According to HSE06-D3(BJ), the band of the antisymmetric Si-O stretch of OH bonded to Si (mixed with the bend of OH bonded to Si; Si-O stretch of OH bonded to Si; one mode per cell) on amorphous SiO2 with 4.1 OH/nm² (supercell cross-section 1.5 nm²) (remark: one small patch, and a learned potential made the glass) has a mean length of the bonds involved in the stretch of 1.602 Å. At the HSE06 ΔSCF on r2SCAN+rVV10 geometries level, an N atom (in C11H25HfN3; bonded to H, 2 C and Hf; donating an H bond to O) of reacted HfCp(NMe2)3 (turned into C11H25HfN3 (with H2 from the slab, on O)) on hydroxylated β-Ga2O3(010), with 5.8 terminal OH and 5.8 bridging OH per nm² (coverage 0.73 per nm²) (remark: not checked against measurements; other products may be lower) shows a nitrogen 1s core-electron binding-energy shift relative to N bonded to 2 C and Hf in gaseous HfCp(NMe2)3, averaged over 3 such atoms of 2.17 eV. According to r2SCAN, a Si dangling bond (backed by three Si) with added Cl near the interface of SiO2 on Si0.75Ge0.25(001) strained to Si (Si0.75Ge0.25 side of interface 2, d = 0.8 Å) (remark: one site in one model; shallow levels aren't counted; a lower structure may be missing) has a stable charge state across the Si0.75Ge0.25 band gap of 0.00 e. At the r2SCAN level, Sc on Si's site in Si2N2O (Cmc21) (in its lowest form at each charge) (remark: the supercell may bias an open shell's anisotropy; not checked against measurements) shows a slope of the defect formation energy versus biaxial strain in the (001) plane (tensile positive) for charge state 0 of -202 meV/% and a formation energy change per unit tensile strain under [100] uniaxial stress, defect charge 0 of -132 meV/%. At the r2SCAN level, interstitial O near the interface of Al2O3 on cation-terminated In0.5Ga0.5As(001) (0.7 Å into the In0.5Ga0.5As from interface 2, the lower cation-terminated (001) face of In0.5Ga0.5As against Al2O3, bonded to 1 As + 1 In at charge +2, bonded to 1 Al + 1 Ga + 1 In at charge -2) (remark: one site in one model; includes a wider rearrangement of the stack; the defect moves or rebonds away from this site; not converged with the cell's size; its depth differs with its charge; the same calculation in HSE06 missed its lab check) shows an effective correlation energy U (negative for negative-U behavior), charge state 0 of 1.12 eV. According to B3LYP-D4/C-PCM, Si–Si cleavage through H3PO4-assisted water attack on Si(SiH3)3-SiH3 (a molecular model of silicon) in aqueous solution (3 additional explicit H₂O, etchant at 1 mol L⁻¹, associative reaction path) (remark: this method missed its lab check) has a ΔG at 25 °C from the lower to the upper of the two points defining the ωB97M-V barrier of 191.1 kJ/mol. According to LDA on r2SCAN+rVV10 geometries, a shorted Hf0.5Zr0.5O2-based FeCAP (Pca21 phase, (111) orientation) with Rh(111) electrodes (6 cation planes thick, ordered alloy, fcc Rh strained to fit the film, abrupt single-domain model, polarization counted from cubic fluorite, with 1/2 F added for each outermost cation at its top interface, polarized toward the top interface) (remark: not checked against measurements; the film became distorted at an interface; includes any change in the interface's reconstruction) has an energy change from the stoichiometric interface (relative to F2 at 0 K, uncorrected) of -3.36 eV per F added. At the binary-encounter-Bethe (BEB) theory on G0W0 levels//ωB97X-D3(BJ) level, gaseous RuCp(CO) (name: carbonyl(cyclopentadienyl)ruthenium) (remark: not checked against measurements) shows a total ionization cross section at an incident electron energy of 50 eV of 21.5 Å², a total ionization cross section at an incident electron energy of 70 eV of 22.6 Å², a total ionization cross section at an incident electron energy of 100 eV of 22.0 Å², a total ionization cross section at an incident electron energy of 200 eV of 17.6 Å², a total ionization cross section at an incident electron energy of 500 eV of 10.4 Å² and a total ionization cross section at an incident electron energy of 1000 eV of 6.36 Å². According to ωB97X-D3(BJ), the protonolysis reaction Rh(CH2CHCH2)3(g) + CH3CH2OH(g) → Rh(CH2CHCH2)2(CH3CH2O)(g) + CH3CHCH2(g) has an entropy of activation at 298 K and 1 bar (singlet pathway, from separated reactants) of -185.9 J/(mol K) and a ΔE_ZPE (singlet TS minus separated reactants) of -6.7 kJ/mol. At the RPBE//rev-vdW-DF2 level, CHCCHCH2CHC* → CCHCH2CHC* + CH* on Pt(111) (remark: the saddle has no imaginary mode on a rigid slab) shows an energy barrier for the surface reaction from the adsorbed initial state of 1.00 eV. According to HISS, O in an interstitial position neighboring substitutional Zn in diamond cubic elemental silicon (Fd-3m, #227) (N↑ − N↓ equivalent to 0 μB at q = 0 and 1 μB at q = -1, higher-lying local minimum at q = 0) (remark: such barriers missed their lab check, and real ones can be far lower) has a ΔEb for e⁻ capture (Marcus), initial charge state 0 of 0.02 eV and a non-radiative hole-capture barrier by Marcus theory, starting from charge state -1 of 0.13 eV. At the r2SCAN+rVV10 on rev-vdW-DF2 geometries level, an ordered monolayer of the amine C10H6F17N (R-NH2 → RNH2*, R = 1H,1H,2H,2H-perfluorodecyl) on bare Au(111) substrate (remark: not checked against measurements; without the herringbone reconstruction; a small difference, which magnifies errors) shows an incremental reaction energy per added molecule (2.29 → 2.75 nm⁻², negative if exothermic) of -1.7 eV and an incremental reaction energy per added molecule (2.75 → 3.43 nm⁻², negative if exothermic) of -1.4 eV. At the harmonic transition-state theory on rev-vdW-DF2 level, SiH3I* → SiH3* + I* on the Ni/Si-terminated NiSi(010) surface (lattice parameters b < a < c) (remark: this method missed its lab check on barriers; a pose with a barely broken bond is lower; it probably has a faster way to split) shows a base-10 logarithm of the per-site reverse rate constant in s⁻¹ at 300 °C and unit coverages of 6.6. At the r2SCAN+rVV10 level, the removal of one surface atom as LaF3(g) on fluorinated h-La2O3(0001) with F, rearranged, in which 5.0 O/nm² have each become 2 F (1.20 nm^2 surface supercell) (remark: not checked against measurements; an upper bound) shows an E_rem, lowest value among the sites found, any ligands sourced from the surface of 5.66 eV. According to HISS, an O vacancy whose neighbors include 2 N in place of 2 O, near the interface of a-ZrO2 on a-Al2O3 (depth in a-Al2O3 = 0.1 Å, relative to interface 1) (remark: one site in one model; shallow levels aren't counted; involves a charge at which two N have bonded as N2 or its anion; a nearby site is lower; a lower state of another sort isn't counted; the defect moves or rebonds away from this site; includes a wider rearrangement of the stack) has an equilibrium charge state for EF = E_VBM of a-ZrO2 of 6 e and a stable charge state with the Fermi level at the conduction band minimum of a-ZrO2 of -2 e. According to B3LYP-D4/C-PCM, the third transition state in the aqueous cleavage of the Si-N bond of Si(SiH3)(NH2)2-NHSiH3 (a cluster model of silicon-rich nitride) by HF with H3O⁺ (3 further explicit waters, etchant at 1 mol/L, its parts already together, associative path; at this point: Si-F forms and 2 H transfers) has a Si–N_LG distance (LG: leaving group) of 1.747 Å, a magnitude of the unstable-mode frequency of 166 cm^-1, a silicon–fluorine separation along the forming bond of 2.281 Å and an angle of the bond being formed to the leaving-group bond of 177 degrees.